Simulation summary

AlN, O_i, charge 0, Cs symmetry | HSE06 at r2SCAN's lattice | length of the defect's O-N bond 1.443 angstrom
adsorbate-free Ru (0001) facet, O atom (bonded to N) of intact adsorbed NO, coverage 0.99 per nm² | r2SCAN+rVV10 | d(O–N) 1.22 angstrom | vertical offset Δz from the highest non-H atom of the pre-adsorption surface 2.5 angstrom
β-Si3N4 (10-10) with surface densities of 4.5 nm⁻² for NH2 and 4.5 nm⁻² for NH, O atom (bonded to N and Si of the surface; accepting 2 H bonds from N) of reacted atomic O (turned into H2NO (with NH2 from the slab, on Si)), coverage 0.76 per nm² | r2SCAN+rVV10 (remark: other products may be lower) | d(O–N_surf) 1.46 angstrom | d(O–Si_surf) 1.67 angstrom | shortest HB length r_HB (H to acceptor, accepted from N–H) 2.15 angstrom | vertical offset Δz from the highest non-H atom of the pre-adsorption surface -0.1 angstrom
adsorbate-free Rh (111) facet, O atom (in C2CoNO3; bonded to N) of reacted Co(CO)3(NO) (split into C2CoNO3 (on Rh) and CO (on Rh)), coverage 1.01 per nm² | r2SCAN+rVV10 (remark: other products may be lower) | d(O–N) 1.15 angstrom | vertical offset Δz from the highest non-H atom of the pre-adsorption surface 4.3 angstrom
wurtzite GaN (space group P63mc), interstitial O, charge 0, Cs symmetry | RPBE at r2SCAN's lattice | length of the defect's O-N bond 1.463 angstrom